B4 zinc(II) oxide, V_O–V_O, charge +2 | DFT (r2SCAN) (remark: such values missed their lab check) | initial-state O 1s BE shift vs. pristine bulk (one atom, 2.6 Å from defect center): 0.93 eV | initial-state O 1s core-level binding-energy shift relative to the perfect crystal (single atom 2.7 Å from the defect center, lower value of the 2 inequivalent sites at that distance): 0.88 eV | initial-state O 1s core-level binding energy shift relative to the pristine crystal for an atom 2.7 Å from the defect center (higher value of 2 inequivalent site types at that distance): 0.95 eV | initial-state O 1s BE shift vs. pristine bulk (one atom, 2.8 Å from defect center): 1.02 eV | ΔE_B(O 1s) relative to the perfect crystal (initial state, mean of 2 atoms 3.5 Å from the defect centre): 0.69 eV | mean O 1s BE shift vs. defect-free bulk in the initial-state approximation (2 atoms 4.2 Å from the defect centre, lower-valued of 2 groups at this distance): 0.66 eV
Si3H8* on mixed Ru/Si-terminated RuSi(110) (CsCl structure) | r2SCAN+rVV10//rev-vdW-DF2 (remark: the same calculation in rev-vdW-DF2 missed its lab check on binding energies; an adsorbate has partly split) | harmonic ΔG_ads at 200 °C, 10 Pa: -2.72 eV | harmonic ΔG_ads at 300 °C, 10 Pa: -2.40 eV | harmonic ΔG_ads at 400 °C, 10 Pa: -2.09 eV
1 ML H(fcc)/Ru(0001), N atom (in C10H31N5Ta, which has no bond to the surface; bonded to H, 2 C and Ta) of reacted Ta(NMe2)5 (turned into C10H31N5Ta (with H from the slab, with no bond to the surface)), coverage 0.99 per nm² | r2SCAN+rVV10 (remark: other products may be lower) | nitrogen–hydrogen bond length: 1.03 angstrom | nitrogen–carbon bond length: 1.48 angstrom | nitrogen–tantalum bond length: 2.40 angstrom | height relative to the topmost heavy atom of the surface before adsorption: 3.7 angstrom
unsupported 8-cation-layer (101) slab cleaved from ferroelectric o-HfO2 (Pca21), polar axis c, with 4 H2O taken up on each face per 36 Å² cell | one-shot HSE06 on r2SCAN+rVV10 orbitals and geometries (remark: not checked against measurements; it may have no barrier to the lower form; some molecules are loosely bound and turn easily; sensitive to the arrangement of H; only metastable; the k-mesh can miss a band edge) | IP of the P+ surface: 5.41 eV | ionization potential of the negatively polarized surface: 7.66 eV | electron affinity χ of the positively poled surface: 1.06 eV | depth of the conduction band minimum below the vacuum level of the negative polar face: 3.31 eV | calculated electronic band gap (counting any surface states): 4.3 eV
hydrogen interstitial defect in a-In-Zn-O, In/Zn = 1/2, 156-atom sample no. 1 | DFT (r2SCAN) (remark: a learned potential made the glass; not checked against measurements) | arithmetic mean of the energies at all O sites, relative to the lowest-energy form found, at charge +1: 0.75 eV | site-to-site energy standard deviation over all O sites, charge +1: 0.31 eV
the reaction CH3OH* → CH3* + OH* on Si-terminated Mo3Si(110) | harmonic transition-state theory on rev-vdW-DF2 (remark: this method missed its lab check on barriers) | 200 °C forward rate constant, log10(k/s⁻¹): -0.7 | 300 °C forward rate constant, log10(k/s⁻¹): 1.8 | 400 °C forward rate constant, log10(k/s⁻¹): 3.5 | log₁₀(k_−1/s⁻¹), reverse step, per site with θ = 1 for each reacting adsorbate, T = 300 °C: -9.4 | log10 of the probability of reaction per surface impingement from the gas at 300 °C: -8.6
wurtzite Ga0.75Sc0.25N with Gd on 16.7% of the cation sites, stress-free, one quasi-random Ga28Sc12Gd8N48 cell, lowest unconstrained path found for polarization reversal in 48 formula units | r2SCAN+rVV10 (remark: 4f levels left out) | transition-state cell volume normalized per cation site: 26.43 Å^3 | c/a ratio at the transition state: 1.527 | calculated electronic band gap (at the transition state): 2.3 eV
amorphous InGaZnO_x (In/Ga/Zn molar ratio 2/2/1), In atom (bonded to 5 O; 2.73 Å from the defect) at interstitial H (charge +1; as a hydroxyl; nearest metals Ga at 2.3 Å, Ga at 2.5 Å, Zn at 2.6 Å, In at 2.7 Å and Zn at 3.2 Å) | LAK on r2SCAN geometries (remark: such values missed their lab check, which had only other elements; a learned potential made the glass) | ¹¹⁵In NMR quadrupolar coupling parameter C_Q: -265 MHz
interstitial H in a stack of amorphous HfO2 between TiN(001) electrodes with 5.2 more O per nm², 2.4 Å from the electrode's outer plane at interface 1, 8.6×10¹³ per cm² | DFT (r2SCAN) (remark: one site in one model) | Bader charge transfer from defect to electrode, in electrons gained by the electrode: 0.31 | distance from the H atom to its nearest bonded neighbour, O: 0.970 angstrom | charge state of the H atom by Bader charge partitioning: 0.59 e
gaseous HfF3(NH2), name: amidotrifluorohafnium | ωB97M-V//ωB97X-D3(BJ) (remark: not checked against measurements) | vertical IP: 10.62 eV | first adiabatic ionization energy: 9.97 eV | electron affinity E(optimized neutral) − E(optimized anion): 0.04 eV | anion vertical electron detachment energy (VEDE): 1.63 eV
He–Fe pair (neutral atoms, isolated), lowest electronic state found, relative to the separate atoms | scalar-relativistic r2SCAN (remark: not checked against measurements) | interatomic potential energy U(r) at r = 0.25 Å: 754.6 eV | interatomic potential energy U(r) at r = 0.3 Å: 492.2 eV | interatomic potential energy U(r) at r = 0.35 Å: 331.6 eV | interatomic potential energy U(r) at r = 0.4 Å: 230.4 eV | interatomic potential energy U(r) at r = 0.45 Å: 164.8 eV | interatomic potential energy U(r) at r = 0.5 Å: 121.0 eV
clean TiN(100), reaction butanal → C4H7O* + H* (by C-H scission, with the H going to the surface's N), 1.16 nm² cell, gas at 10 Pa | transition-state theory on rev-vdW-DF2//r2SCAN+rVV10 (remark: this method missed its lab check on sticking probabilities; the path was followed in a higher electronic state; the product can fall back, so it assumes a further step that takes 1 s; with estimated vibrations) | lg(r_net / s⁻¹) per site, competing pathways excluded, T = 150 °C: -7.2 | lg(r_net / s⁻¹) per site, competing pathways excluded, T = 250 °C: -8.5 | lg(r_net / s⁻¹) per site, competing pathways excluded, T = 350 °C: -9.3 | lg(r_net / s⁻¹) per site, competing pathways excluded, T = 450 °C: -9.9
the reaction N2* → 2 N* on Ir(211) precovered with 11.0 F per nm², 1.09 nm² cell | harmonic transition-state theory on optB88-vdW//rev-vdW-DF2 (remark: the same calculation in rev-vdW-DF2 missed its lab check on clean surfaces' barriers; the layer rearranges into a higher form than its reference, and a lower one may exist; the barrier may be too high, as the path starts above the reactants' lowest state) | 200 °C forward rate constant, log10(k/s⁻¹): -11.9 | 300 °C forward rate constant, log10(k/s⁻¹): -7.8 | 400 °C forward rate constant, log10(k/s⁻¹): -4.9 | log₁₀(k_−1/s⁻¹), reverse step, per site with θ = 1 for each reacting adsorbate, T = 300 °C: 8.6
gaseous In(NEtMe) | ωB97M-V//PBE0-D3(BJ) | spin multiplicity 2S+1 of the electronic ground state: 1
bare Mo(110), one impact of a neutral 25 eV H atom, incident along the normal, aimed at a point 0.1 Å from the highest Mo atom, on a line that passes 0.10 Å from Mo at the top and 1.47 Å from Mo 2.1 Å below the top, slab at 0 K | r2SCAN molecular dynamics (remark: one trajectory, not a mean; leaves out the loss to the electrons, which may be larger) | E_kin of the remaining atoms at the final time step (70 fs): 0.35 eV | final potential energy gain after 70 fs: 0.61 eV | cumulative energy removed by heat-bath damping at the end of the run (t = 70 fs): 0.01 eV
amorphous SiO2 with an areal OH density of 4.1 groups/nm², reaction O-H* + Si(nPr)(OMe)3 → O-Si(nPr)(OMe)2* + MeOH (first ligand exchange), 1.45 nm² cell | ωB97M-V//r2SCAN+rVV10 with a CCSD(T) cluster correction (remark: r2SCAN+rVV10 missed its lab check on barriers; one patch of a glass that a learned potential made) | activation energy from the adsorbed state: 1.53 eV | transition-state energy relative to the separated reactants: 0.06 eV | reverse activation barrier measured from the adsorbed final state: 1.52 eV | overall energy barrier including desorption (largest rise from any state to a later one): 1.53 eV
the aqueous cleavage of the Si-N bond of Si(NHSiH3)3-NH2 (a cluster model of silicon nitride) by NH2OH (by its O), 3 further explicit waters, etchant at 1 mol/L, associative path | ωB97M-V/C-PCM//B3LYP-D4 (remark: this method missed its lab check; ωB97M-V's Si-N barriers are far below those from measured etch rates) | overall free-energy barrier ΔG‡ (25 °C, largest climb from the reactants or any earlier minimum): 87.0 kJ mol⁻¹ | log10 of the Eyring rate constant per bond (s⁻¹) at 25 °C and 1 M etchant: -2.4
3C-carborundum, La_Si, charge -1, no free-carrier scattering, 1e20 defects/cm³ | r2SCAN + T-matrix and Boltzmann transport (remark: this method missed its lab check on dopants that give free carriers) | mean phonon-defect scattering rate τ⁻¹ at 2 THz from the mass perturbation V_M alone: 1.4 ns⁻¹ | mean phonon-defect scattering rate τ⁻¹ at 3 THz from the mass perturbation V_M alone: 13 ns⁻¹ | mean phonon-defect scattering rate τ⁻¹ at 4 THz from the mass perturbation V_M alone: 120 ns⁻¹ | mean phonon-defect scattering rate τ⁻¹ at 6 THz from the mass perturbation V_M alone: 240 ns⁻¹ | mean phonon-defect scattering rate τ⁻¹ at 8 THz from the mass perturbation V_M alone: 74 ns⁻¹ | mean phonon-defect scattering rate τ⁻¹ at 12 THz from the mass perturbation V_M alone: 60 ns⁻¹
ZrO2 (polar orthorhombic Pca2₁) doped with In on 6.25% of the cation sublattice and charge-balanced by vacancies on 1.56% of O sites, (111) film at 0% biaxial strain, one quasi-random Zr30In2O63 cell, single domain, axis 1 the long one and 3 along the polarization as counted from fluorite | DFT (r2SCAN) (remark: not checked against measurements) | effective piezoelectric coefficient d33,f of a clamped film along the film normal: -2.22 pm/V
gaseous BHF⁻, singlet, anion of: fluorohydridoboron | ωB97X-D3(BJ) | boron–hydrogen distance: 1.275 angstrom | boron–fluorine distance: 1.393 angstrom | angle F-B-H: 104 deg
am-InGaZnO4, In atom (neighbours O at 2.10, 2.11, 2.13, 2.16 and 2.35 Å; nearest metal Ga at 3.27 Å; 2.56 Å from the defect) at an O vacancy (charge +2; the missing O was bonded to 3 In and 1 Ga; nearest metals In at 2.2 Å, Ga at 2.4 Å, In at 2.4 Å, In at 2.6 Å and Ga at 3.4 Å) | LAK ΔSCF on r2SCAN geometries (remark: not checked against measurements; a learned potential made the glass; without the cell's charged background, about 0.2 eV higher per unit of positive charge) | core-electron binding energy shift ΔCEBE of In 3d from the In mean in the defect-free film: 0.77 eV
W [Im-3m], in compression along [110], other stresses relaxed | RPBE | σ_true (compression positive) at compressive strain ε = 0.8%: 3.00 GPa | σ_true (compression positive) at compressive strain ε = 2%: 7.58 GPa | σ_true (compression positive) at compressive strain ε = 4%: 15.5 GPa | σ_true (compression positive) at compressive strain ε = 6%: 23.0 GPa | σ_true (compression positive) at compressive strain ε = 8%: 30.1 GPa | σ_true (compression positive) at compressive strain ε = 10%: 35.0 GPa
amorphous InGaZnO_x (In/Ga/Zn molar ratio 3/2/1), In atom (bonded to 6 O; 3.36 Å from the defect) at interstitial H (charge -1; as a hydroxyl; nearest metals Zn at 2.3 Å, In at 2.5 Å, Ga at 2.6 Å, In at 2.8 Å and In at 3.4 Å) | HSE06 on r2SCAN geometries (remark: such values missed their lab check, which had only other elements; a learned potential made the glass; it may ionize in a larger cell; metals trap two of the electrons, and in HSE06 such forms are almost never as stable as charge +1) | ¹¹⁵In NMR quadrupolar coupling parameter C_Q: 68 MHz
Si–Si bond cleavage in the SiGe cluster model SiH2(OH)-Si(SiH3)2GeH3 by F⁻ in aqueous solution, 3 further explicit waters, etchant at 1 mol/L, associative path | r2SCAN-D4/SMD//B3LYP-D4 (remark: this method missed its lab check; in ωB97M-V/SMD it lies below a neighboring minimum, so is no barrier from that side; the vibrations don't confirm a saddle) | free energy of the second transition state (Si–Si bond breaking) with respect to the isolated reactants at 25 °C: 24.9 kJ mol⁻¹
Sc-doped tetragonal (P42/nmc) Hf0.5Zr0.5O2 with Sc on 6.25% of cation sites and compensating vacancies on 1.56% of O sites, clamped to the polar phase's (111) plane at +2% biaxial strain, in its own lowest orientation, one quasi-random Hf15Zr15Sc2O63 cell | r2SCAN+rVV10 (remark: not checked against measurements; the tetragonal cell is distorted, and is tetragonal only on average) | calculated electronic band gap (counting any defect levels): 4.5 eV
Lu5Pt3 [P63/mcm], r2SCAN structure | r2SCAN + Boltzmann transport with a constant mean free path (remark: not checked against measurements) | orbital contribution to the transverse MR ratio (3-axis avg., B·λ = 100 T·nm): 2.6 % | orbital contribution to the transverse MR ratio (3-axis avg., B·λ = 1000 T·nm): 67 % | longitudinal orbital MR (three-axis average, field × mean free path = 100 T nm): 1.2 % | longitudinal orbital MR (three-axis average, field × mean free path = 1000 T nm): 27 %
β-Si3N4(0001) with 6.0 NH2 and 6.0 NH per nm², etch step (*N)2(*NH)Si(NH2) + H2O(g) → (*N)2(*NH)Si(OH) + NH3(g) (H2O replacing NH2), 1.50 nm² cell | rev-vdW-DF2//r2SCAN+rVV10 (remark: not checked against measurements) | adsorption energy of the reactant in the initial state, negative when bound: -0.40 eV | ΔE (separated reactants → separated products): -0.70 eV | energy of the adsorbed products relative to the separated reactants, before desorption: -0.90 eV | reaction energy of the product desorption step: 0.20 eV
Mg–Cu pair (neutral atoms, isolated), lowest electronic state found, head-on collision, by centre-of-mass energy | scalar-relativistic MP2 (remark: not checked against measurements) | classical turning point at 1 eV: 1.806 angstrom | classical turning point at 3 eV: 1.642 angstrom | classical turning point at 10 eV: 1.382 angstrom | classical turning point at 30 eV: 1.126 angstrom | classical turning point at 100 eV: 0.876 angstrom | classical turning point at 300 eV: 0.656 angstrom
gas-phase dissociation InMe2(OiPr)⁻ → InMe2 + OiPr⁻ | ωB97M-V//ωB97X-D3(BJ) (remark: not checked against measurements) | energy of dissociation at 0 K: 2.26 eV
amorphous Ga2O3, Ga atom (with a share of the trapped electrons; neighbours O at 1.86, 1.90 and 1.98 Å; nearest metal Ga at 2.40 Å; 2.73 Å from the defect) at interstitial H (charge -1; as a hydroxyl; nearest metals Ga at 2.5 Å, Ga at 2.5 Å, Ga at 2.6 Å, Ga at 2.7 Å and Ga at 2.7 Å) | LAK on r2SCAN geometries (remark: such values missed their lab check; a learned potential made the glass; metals trap two of the electrons, and in HSE06 such forms are almost never as stable as charge +1; includes a lasting rearrangement of the glass) | ⁷¹Ga quadrupole coupling C_Q (eQV_zz/h): -33.2 MHz | asymmetry η_Q of the quadrupole coupling tensor: 0.67
hydrogen interstitial defect in amorphous In-Ga-Zn oxide of metal composition In:Ga:Zn = 5:1:3, mean over sites | HSE06 (relaxed in HSE06) (remark: a learned potential made the glass; not checked against measurements; some of its traps are shallow in r2SCAN, and may ionise in a larger cell) | energy of a hydroxyl group with two neighbouring trapped electrons, referenced to the hydride (net charge -1): -0.54 eV
alpha-AlF3 (01-12), 5-fold coordinated site, reaction AlCl2* + F* + HCl(g) → AlCl3* + HF(g) at a top Al atom (originally bonded to 5 F), 1.92 nm² cell | r2SCAN+rVV10 (remark: not checked against measurements; a state may be metastable) | reaction energy of the ligand's uptake: 1.75 eV